First-principles data

Q: What does GGA-PBEsol give for Na4SrP2 (space group R-3m) (remark: doubtful)?
A: The static dielectric constant is 21.

Task: estimate the r²SCAN result for Na3Ag2AuF6 (space group C2/m) (-0.8% (001) biaxial strain).
Answer: static dielectric constant 5

Task: estimate the GGA-PBEsol result for SrCu2SiS4 (space group I-42m) (+3.6% biaxial strain in the (001) plane) (remark: doubtful).
Answer: static dielectric constant 12

Q: What does r²SCAN give for Cs2ScInI4Br2 (space group P-1)?
A: The static dielectric constant is 13.

Task: estimate the r²SCAN result for SrCa3Pb2Sn2O12 (space group P1).
Answer: static dielectric constant 21

Measurements on unstrained MgTiO3 (R-3) find a static permittivity of 17.
Q: What does GGA-PBEsol give for geikielite (magnesium titanate) (space group R-3) (-2.4% strain applied along the [1-100] axis)?
A: The static dielectric constant is 19.

Task: estimate the GGA-PBEsol result for rubidium magnesium chloride (space group Pm-3m).
Answer: static dielectric constant 9

Task: estimate the GGA-PBEsol result for SrCaMgPAs (space group Cmc2_1) (remark: doubtful).
Answer: static dielectric constant 16

Task: estimate the r²SCAN result for Ca4H6BrCl (space group C2/m).
Answer: static dielectric constant 13

Q: What does GGA-PBEsol give for Fr2AgSbBr2Cl4 (space group I4/mmm)?
A: The static dielectric constant is 14.

Task: estimate the r²SCAN result for GaAl4Sb5 (space group Cm).
Answer: static dielectric constant 12

Task: estimate the r²SCAN result for platinum pernitride (space group Pa-3) (biaxially strained by +2.4% in the (001) plane, cell otherwise fixed).
Answer: static dielectric constant 24

Q: What does GGA-PBEsol give for Tl3VSe3S (space group R3m)?
A: The static dielectric constant is 24.

Q: What does GGA-PBEsol give for RaAlO6I (space group P312)?
A: The static dielectric constant is 10.

Q: What does GGA-PBEsol give for Bi2OS2 (space group Ibam) (strained +4.5% in shear between [100] and [001])?
A: The static dielectric constant is 169.

Task: estimate the GGA-PBEsol result for Ba2YAlO5 (space group Imma).
Answer: static dielectric constant 24

Q: What does GGA-PBEsol give for ordered Ba0.5Sr0.5Ga2O4 (space group F-43m)?
A: The static dielectric constant is 14.

Task: estimate the GGA-PBEsol result for ordered Ga2Si0.5Ge0.5S (space group I-4) (remark: doubtful).
Answer: static dielectric constant 17

Q: What does GGA-PBEsol give for K2LiSb (space group F-43m) (remark: doubtful)?
A: The static dielectric constant is 16.

Q: What does r2SCAN+D4 give for ZnAlBO4 (space group I-4) (-0.8% (001) biaxial strain)?
A: The static dielectric constant is 7.

Q: What does GGA-PBEsol give for RbLiO (space group F-43m)?
A: The static dielectric constant is 39.

Task: estimate the r²SCAN result for MgSnP2O8 (space group C2/m).
Answer: static dielectric constant 8

Task: estimate the GGA-PBEsol result for LiAg3TiSe4 (space group P-43m).
Answer: static dielectric constant 11

Q: What does GGA-PBEsol give for ordered LiMg0.5Cd0.5As (space group P-4m2) (remark: doubtful)?
A: The static dielectric constant is 16.

Measurements on AgCl (Fm-3m) find a static permittivity of 12.3 (at 2 MHz).
Task: estimate the GGA-PBEsol result for silver chloride (space group P4_2/mnm) (remark: doubtful).
Answer: static dielectric constant 7

Task: estimate the r²SCAN result for BaSrBi2S5 (space group Cm).
Answer: static dielectric constant 52

Q: What does r²SCAN give for Al2Se5 (space group I4/m) (-0.5% (001) biaxial strain)?
A: The static dielectric constant is 22.

Task: estimate the GGA-PBEsol result for ordered BaSi0.5Ge0.5O3 (space group P2_1).
Answer: static dielectric constant 14

Q: What does GGA-PBEsol give for Rb2SnCd2Te4 (space group C2/m)?
A: The static dielectric constant is 23.

Q: What does r²SCAN give for K2LiIrBr6 (space group P-3m1)?
A: The static dielectric constant is 9.

Q: What does GGA-PBEsol give for MgGeAs2O8 (space group C2/m)?
A: The static dielectric constant is 10.

Q: What does GGA-PBEsol give for CdMg6S7 (space group R3m)?
A: The static dielectric constant is 7.